Computed values

Task: estimate the rev-vdW-DF2 result for the C(CF3)CHC(CF3)OSiO ring adsorbed on Rh(111).
Answer: d(C_ads–Rh_surf), shortest 2.13 Å, d(O_ads–Rh_surf), shortest 2.28 Å, d(Si_ads–Rh_surf), shortest 2.28 Å, length of the longest F-C bond within the adsorbed species 1.37 Å, largest C-C bond length inside the adsorbate 1.54 Å and length of the longest C-O bond within the adsorbed species 1.45 Å